Simulation summary

Q: What does GGA-PBE give for SnSi2 [P-3m1] (on the lattice of GeSi2)?
A: The stiffness matrix element C33 is 203.3 GPa and the stiffness matrix element C44 is 26.28 GPa.

Task: estimate the GGA-PBE result for KGaF4 [I-4m2].
Answer: mean high-frequency relative permittivity 1.948

Task: estimate the GGA-PBE result for ordered Hf0.75Zr0.25O2 [Amm2] (-0.75% biaxial strain in the (001) plane).
Answer: electron effective mass m* 0.97 mₑ

Q: What does HSE give for SnGe4Si [Imm2] (+2% biaxial strain in the (001) plane)?
A: The computed bandgap energy is 0.2 eV.

Task: estimate the GGA-PBE result for Li3Cl2Br [P-6m2].
Answer: cell volume per atom 19 Å^3/atom

Task: estimate the TPSS result for an ultrathin sheet of SnHfSe2S2 (+1.6% uniaxial strain in its plane, at right angles to a shortest lattice vector) (remark: doubtful).
Answer: electron work function 6.1 eV

Q: What does PET-OMat-S (machine-learned potential) give for TiSiC2 [R3m]?
A: The G_VRH is 68.31 GPa, the VRH Young's modulus is 181.0 GPa, the stiffness matrix element C11 is 316.5 GPa, the stiffness matrix element C12 is 99.38 GPa, the stiffness matrix element C13 is 92.69 GPa and the stiffness matrix element C33 is 347.8 GPa.

Q: What does TPSS give for Ti2SiGe [Pmmm] (-1% biaxial strain in the (001) plane)?
A: The density of states N(E) averaged over approximately EF ± 0.2 eV is 0.577 states/eV per atom.

Task: estimate the GGA-PBEsol result for CoNiB2 [Pmn2_1].
Answer: density of states N(E) averaged over approximately EF ± 0.2 eV 0.453 states/eV per atom

Task: estimate the GGA-PBE result for anti-Ruddlesden-Popper Ca4P2O.
Answer: computed bandgap energy 1.3 eV

Task: estimate the GGA-PBEsol result for MnZnSe2 [C2/m] (-2% biaxial strain in the (001) plane).
Answer: distance from zinc to the furthest atom in its first coordination sphere 2.630 Å and strain perpendicular to the (001) plane 1.911 %

Q: What does r²SCAN give for ordered Zr0.375Ti0.625Si [Pmm2] (at 2 GPa)?
A: The density of states N(E) averaged over approximately EF ± 0.4 eV is 0.516 states/eV per atom.

Task: estimate the GGA-PBEsol result for an ultrathin sheet of PtAsF (+1.5% uniaxial strain in its plane, at right angles to a shortest lattice vector).
Answer: average nearest-neighbor distance ⟨dNN⟩ 2.333 Å, out-of-plane distance between the outermost atoms 2.533 Å, min. Pt–1NN distance 2.304 Å, distance from platinum to the furthest atom in its first coordination sphere 2.398 Å and in-plane transverse strain -0.596 %

Task: estimate the GGA-PBEsol result for ordered BaZr0.5Hf0.5O3 [Fm-3m].
Answer: formation energy from the elements -3.4 eV/atom

Q: What does GGA-PBEsol give for AlCo2Ti [P4/mmm]?
A: The softest optical mode frequency at q = 0 (negative if unstable) is 195.4 1/cm.

Task: estimate the GGA-PBE result for ZrO2 [Fm-3m] (on the lattice of CeO2).
Answer: average nearest-neighbor distance ⟨dNN⟩ 2.366 Å and average Zr-site bond length (8 nearest neighbors) 2.366 Å

Q: What does GGA-PBE give for Ir2Ag2AlAs [P4mm] (remark: doubtful)?
A: The density of states N(E) averaged over approximately EF ± 0.2 eV is 0.178 states/eV per atom.

Q: What does MACE-MPA-0 (machine-learned potential) give for In2AlNP2 [P3m1]?
A: The stiffness matrix element C44 is 26.02 GPa.

Task: estimate the PET-MAD-S 1.6 (machine-learned potential) result for PtTlCsCl3Br3 [R3m].
Answer: G_VRH 5.63 GPa, VRH Young's modulus 14.91 GPa, stiffness matrix element C11 24.88 GPa, stiffness matrix element C12 9.98 GPa, stiffness matrix element C13 9.63 GPa and stiffness matrix element C33 19.74 GPa

Task: estimate the PBE0@PBE result for ordered Zr0.5Hf0.5O2 [P2_1/c].
Answer: computed direct band gap 6.441 eV

Task: estimate the MACE-MPA-0 (machine-learned potential) result for MoZrC2 [P4/mmm].
Answer: cell volume per atom 12 Å^3/atom

Task: estimate the DFT-LDA result for IrLiCs2C6N6 [Fm-3m] (+1.2% biaxial strain in the (001) plane).
Answer: computed bandgap energy 5.2 eV

Q: What does GGA-PBE give for ScYO3 [R-3c] (at 10 GPa)?
A: The cell volume per atom is 13 Å^3/atom.

Task: estimate the PET-MAD-S 1.6 (machine-learned potential) result for WGe2 [I4/mmm].
Answer: cell volume per atom 15 Å^3/atom